Task: estimate the HSE06 on r2SCAN geometries result for an In atom (bonded to 6 O; 3.82 Å from the defect) at an O vacancy (charge +2; the missing O was bonded to 1 In, 1 Ga and 1 Zn; nearest metals Zn at 2.4 Å, In at 2.5 Å, Ga at 2.7 Å, Zn at 3.0 Å and In at 3.2 Å) in amorphous InGaZnO4 of low density (5.53 g/cm³) (remark: such values missed their lab check, which had only other elements; a learned potential made the glass).
Answer: nuclear quadrupole interaction constant C_Q(¹¹⁵In) -190 MHz